Calculated properties

oxygen vacancy in low-density amorphous InGaZnO4 (4.75 g/cm³) (168-atom sample no. 6) was studied in HSE06 (relaxed in HSE06) (remark: a learned potential made the glass; not checked against measurements; the RPA puts such levels lower in energy), where its (+2/0) charge transition level below the conduction band minimum, between the most stable site of each charge state equals 0.19 eV.